Co9YSi2 in I4_1/amd, As substitutional on Si (AsSi), 1/4 substitution by r2SCAN => a 9.611 angstrom, unit-cell parameter c 6.400 angstrom, mean dopant-site bond length (CN = 10) 2.445 angstrom, volumetric strain based on volume per atom 0.897 %
rhombohedral Sb in R-3m by HISS => electronic density of states near the Fermi level (within about 0.4 eV) 0.103 states/eV per atom
GaRuCrV in F-43m by rev-vdW-DF2 (remark: doubtful) => total magnetic moment per atom 0.47 μ_B/atom
MnRhCoSi in F-43m by r2SCAN (remark: doubtful: it includes the strain energy of another functional's geometry) => heat of formation -0.61 eV atom⁻¹
FeReP, thin film exposing the (010) face, slab thickness of about 8 Å by HSE06 => calculated Eg 0.00 eV
Ag3KCl5F in Amm2 by PBEsol => heat of formation -0.85 eV atom⁻¹
Cu2TeCl6, atomically thin sheet by r2SCAN => ionisation energy 6.05 eV
α-SrSiO3 in C2/c by HSE06 (remark: doubtful: it includes the strain energy of another functional's geometry) => heat of formation -3.17 eV atom⁻¹ [experiment: formation enthalpy -1633.9 kJ/mol (298 K)]
AlGaInSb3 in Amm2, Ge substitutional on Al (GeAl), 1/4 substitution by PBEsol+D3(BJ) => electronic density of states near the Fermi level (within about 0.4 eV) 0.379 states/eV per atom
CrFeCo2 in P4/mmm by r2SCAN (remark: doubtful) => a 3.567 angstrom, unit-cell parameter c 3.585 angstrom
ZnCdTe2 in R3m, -3% in-plane biaxial strain, (0001)-oriented (pseudocubic {111}) by LDA => calculated largest gap near EF 0.517 eV, calculated energy gap between occupied and unoccupied states 0.517 eV
PdTi2N in R-3m by r2SCAN => electronic density of states near the Fermi level (within about 0.2 eV) 0.552 states/eV per atom, Fermi-surface average of vF 3.397 10⁵ m/s
Zn2AuInNi4 in Cmmm by PBEsol => volume per atom 12.9 Å3/atom
kusachiite (CuBi2O4), Pb substitutional on Bi (PbBi), 1/8 substitution by r2SCAN+rVV10 (remark: not the ground state) => calculated energy gap between occupied and unoccupied states 0.000 eV
Al3In2P3Sb2 in R3m, Ge substitutional on In (GeIn) (next to 1 P and 3 Sb), 1/8 substitution by HSE06 => energy of substitution 0.94 eV
Pd4MgSb in C2/m, neutral Pd-on-Mg antisite defect (PdMg), 36-site supercell by BEEF-vdW => electronic density of states near the Fermi level (within about 0.4 eV) 0.411 states/eV per atom
Rh6SrGeAs3 in P-6m2, neutral Sr self-interstitial (Sr_i), 33-site supercell by r2SCAN => electronic density of states near the Fermi level (within about 0.4 eV) 0.431 states/eV per atom
In4Zr5Hf in P4/mmm, (110)-oriented surface, 4.4-Å-thick slab by HSE06 => work function φ 3.92 eV
La3Ru2Sn7 in P2/m by PBEsol => electronic density of states near the Fermi level (within about 0.4 eV) 0.633 states/eV per atom
triclinic CaSi2O5, In substitutional on Si (InSi) (site 5 of 5), 1/8 substitution by HSE06 => calculated largest gap near EF 2.971 eV, calculated energy gap between occupied and unoccupied states 2.479 eV, net spin magnetic moment per cell 1 Bohr magnetons, largest local magnetic moment (spin contribution) 0.573 Bohr magnetons
Sc2Rh4ZnSn in R-3m, Li substituting for Zn, 1 in 4 by MACE-MPA-0 (machine-learned potential) => energy of substitution 0.63 eV
NiPt2Fe in P4mm, neutral vacancy on the Pt sublattice (VPt) (next to 4 Ni and 8 Pt), 32-site supercell by PBEsol => electronic density of states near the Fermi level (within about 0.4 eV) 1.146 states/eV per atom, spin polarization near the Fermi level -28.08 %, net spin magnetic moment per cell 31.54 Bohr magnetons, largest local magnetic moment (spin contribution) 2.935 Bohr magnetons
ErSeO3Cl in Pnma, (010) surface, 6.9 Å film by HSE06 => total magnetic moment per atom 0.50 μ_B/atom
Co8P8Te5Se3 in P1 by HSE06 => bulk modulus K 125 GPa
NbHf2C3 in P-3m1 by PBEsol => lowest ω_opt(Γ) (< 0 if imaginary) 121.7 1/cm
Be2Si2As3P in Pm by r2SCAN => density 3.702 g cm⁻³, ⟨dNN⟩ 2.241 angstrom, a 5.279 angstrom, cell length b 3.749 angstrom, unit-cell parameter c 7.478 angstrom, angle β between the conventional lattice vectors a and c 90.02 deg
Sn3MoVTe10 in Cm by HSE06 => calculated Eg 0.00 eV
Cs3KNa4Se2Te2 in I4mm by PBEsol+D3(BJ) => directionally averaged hole effective mass (harmonic mean) 0.965 m0
SnRh5 in Cmmm, (010)-oriented surface, 17.4-Å-thick slab by HSE06 (remark: doubtful: it includes the strain energy of another functional's geometry) => surface energy 2.51 J m⁻²
Ag2Ba4N in P2_1/m, (010)-oriented surface, 11.5-Å-thick slab by optB88-vdW (remark: doubtful: it includes the strain energy of another functional's geometry) => surface energy 0.40 J m⁻²
CuCaO2 in P4/mmm, Ta substitutional on Cu (TaCu), 1/8 substitution by HSE06 => electronic density of states near the Fermi level (within about 0.4 eV) 0.143 states/eV per atom
AlTa3B8 in P6/mmm by r2SCAN => electronic density of states near the Fermi level (within about 0.4 eV) 0.234 states/eV per atom